Simulation summary

crystal, space group, case, method, net magnetic moment [μB/atom]
PtCo2, "Fd-3m, cubic", moments at tetrahedral angles, LDA, 0.00